Calculated properties

Crystal, Space group, System, Functional, Result, expt.
Fe2CoPt, Amm2, +1.5% uniaxial strain along [001], DFT-PBE, lattice parameter a 7.120 angstrom; unit-cell parameter b 3.798 angstrom; unit-cell edge length c 11.37 angstrom; mass density 11.85 g/cm^3; mean NN distance 2.542 angstrom; shortest center-to-vertex distance in the Co coordination polyhedron 2.489 angstrom, -
LiGaO2, No. 156, -, DFT-PBE, lattice parameter a 3.159 angstrom; unit-cell edge length c 5.195 angstrom; mass density 4.020 g/cm^3; mean NN distance 1.857 angstrom, "LiGaO2 (orthorhombic, Pna21): density = 4.17 g/cm³ (single crystal)"